First-principles data

According to r2SCAN+U, lithium titanyl phosphate [Pnma, no. 62] has a ΔHf of -2.89 eV/atom.

According to r²SCAN, BaCaFeCu₃As₄ [Cmmm, no. 65] has a ΔHf of -0.62 eV/atom.

According to r2SCANh, indium molybdenum oxide (In₃₁MoO₃₂) [P4mm, no. 99] has a ΔHf of -1.53 eV/atom.

At the r²SCAN level, Sc₃Zr₂B₈Bi₂ [P6̄m2, no. 187] shows a ΔHf of -0.82 eV/atom.

According to r²SCAN, lead zirconate [Pnma, no. 62] has a ΔHf of -2.70 eV/atom.

According to r2SCAN+rVV10, yttrium disilicate [C2/m, no. 12] has a ΔHf of -3.49 eV/atom.

According to r²SCAN, the Sc-Ir-Ga compound Sc₆Ir₇Ga₁₆ [Fm3̄m, no. 225] has a ΔHf of -0.70 eV/atom.

According to HSE, NiAs-type magnesium sulfide has a ΔHf of -1.56 eV/atom. In experiments on MgS (Fm-3m), the formation enthalpy is -346 kJ/mol (298.15 K).

According to r²SCAN, Cs₈La₁₀N₂S₁₇ [Cm, no. 8] has a ΔHf of -2.08 eV/atom.

At the r²SCAN level, lutetium tin sulfide (Lu₂SnS₄) [P4₁2₁2, no. 92] shows a ΔHf of -1.73 eV/atom.

According to r²SCAN, MgCrO4 [P-1] has a ΔHf of -2.26 eV/atom. Measurements on MgCrO4 (phase not stated) find a formation enthalpy of -321.1 kcal/mol (298 K).

At the r²SCAN level, the Au-In compound AuIn [P6₃/mmc, no. 194] shows a ΔHf of -0.28 eV/atom. Measurements on AuIn (phase not stated) find a formation enthalpy of -10.8 kcal/mol (298.15 K).